First-principles data

1. the reaction Cu(P(CH3)3)(Cp)* → Cu(Cp)* + P(CH3)3* on Al-terminated θ-CuAl2(001) precovered with 21.9 Cu per nm², 1.83 nm² cell: rev-vdW-DF2 (remark: this method missed its lab check on clean surfaces' barriers; the layer has a lower arrangement that the search missed; the layer is metastable) energy of the transition state relative to the gas-phase reactant -2.45 eV, energy of the transition state less that on the clean surface, both relative to the gas -1.04 eV
2. short-circuited W(110)/Hf0.5Zr0.5O2(001)/W(110) capacitor with a polar Pca2_1 film, 8 cation planes thick, ordered alloy, bcc W strained to fit the film, abrupt single-domain model, polarization counted from cubic fluorite, with Zr in place of all the outermost cations at its top interface: r2SCAN+rVV10 (remark: not checked against measurements) difference between the polarities in the two interfaces' mean electron barrier (polarized up minus down) 0.02 eV, energy difference between the polarities (polarized up minus down) -0.02 J/m², voltage on the top electrode that makes both polarities equally stable (to first order) 0.02 V